Compound, Symmetry, System, experiment, Theory, Remark, Result
Cs2FH, "R-3m, No. 166", "(11-20) surface plane, t_film = 6.6 Å", -, GGA-PBE, -, theoretical Eg 2.26 eV
Si5GeN8, I-4, -, -, PBE0@PBE, -, theoretical Eg 5.89 eV
Cd3Mg3SeTe5, "Cm, No. 8", -, -, GGA-PBE, -, E_form -0.70 eV atom⁻¹
LiAlS2, I-42d, -, -, GGA-PBE, -, Debye temperature ΘD from the average sound velocity 407.7 K
2H-Se2W, "P6_3/mmc, No. 194", "neutral copper interstitial defect, Se-rich limit, 24-atom supercell", -, DFT-LDA, doubtful: it includes the strain energy of another functional's geometry, ΔEf 2.27 eV
NbS2Br2, C2/m, -, -, PBE+D3(BJ), -, ρ 4.407 g/cm³; mean nearest-neighbour distance 2.395 angstrom; length of lattice vector a 6.544 angstrom; b lattice parameter 11.33 angstrom; lattice parameter c 6.864 angstrom; β (conventional cell) 110.2 °
Mo, -, "(111) film, about 8 Å thick, with W for the outermost Mo", -, AM05, -, WF 4.13 eV
O7Sc2SiTi, "Cm, No. 8", -, -, HSE03, -, theoretical lowest direct bandgap 5.732 eV
Au2Sc, "I4/mmm, No. 139", "(100) surface plane, t_film = 7.0 Å", -, GGA-PBEsol, -, density of states within about 0.2 eV of the Fermi energy 0.518 states/eV per atom
Cu3In2O6Sc, "C2/m, No. 12", -, -, GGA-PBEsol, -, E_form -1.58 eV atom⁻¹
Ru2Al3, I4/mmm, "Cd substituting for Al (next to 9 Al and 5 Ru), 1 in 27", -, r2SCAN meta-GGA, -, substitution energy E_sub 2.61 eV
antifluorite Li2Te, Fm-3m, "(111) surface, 11.2 Å film", -, GGA-PBEsol, -, ionisation energy 4.53 eV
K4SeTe, "R-3m, No. 166", "iodine on the selenium site, 25% I-doped", -, GGA-PBEsol, -, "length of lattice vector a 5.642 angstrom; lattice parameter c 27.49 angstrom; doped-site bond distance d_avg, averaged over the 8 nearest neighbours 3.647 angstrom; change in cell volume per atom 5.176 %"
C2CrMo3N2, "P-3m1, No. 164", "(11-20) surface plane, t_film = 5.7 Å", -, DFT-LDA, doubtful, WF 4.54 eV
As2Ga5P3, "Cm, No. 8", "neutral vacant arsenic site (site 2 of 2), periodic cell with 30 atoms", -, GGA-PBEsol, -, average nearest-neighbor outward relaxation at the defect site -0.302 angstrom; max. displacement of host atoms 0.444 angstrom
CsLaSi4, "C222_1, No. 20", -, -, r2SCAN meta-GGA, doubtful: it includes the strain energy of another functional's geometry, E_form -0.15 eV atom⁻¹
N2OSi2, "Cmc2_1, No. 36", "(110) surface plane, t_film = 9.4 Å", -, HSE06@PBE, -, theoretical Eg 5.17 eV
As2S8TiZn, "C2, No. 5", "2D slab, 1L nanosheet", -, HSE06 hybrid DFT, -, ionisation energy 6.58 eV
Ge4O16Si2SnTi, "Pmm2, No. 25", -, -, GGA-PBEsol, -, theoretical Eg 1.65 eV
GeSi3C3Sn, P3m1, -, -, PET-MAD-S 1.6 (machine-learned potential), -, compression modulus 145 GPa
Pt3SSe5, "Cm, No. 8", "2D slab, 1L nanosheet", -, PET-OMAD-S (machine-learned potential), doubtful: it includes the strain energy of another functional's geometry, E_form -0.37 eV atom⁻¹
WTiO4, I-4m2, -, -, GGA-PBE, -, volume per atom 11.3 Å³ per atom
CdO, "Fm-3m, No. 225", "(001) surface plane, t_film = 18.8 Å", -, GGA-PBEsol, doubtful, WF 4.93 eV
α-GeTe, R3m, -, optical gap 0.5 eV, GW (G0W0@PBE), "doubtful: the k-points may have missed a band edge, or a crossing of bands", theoretical Eg 0.55 eV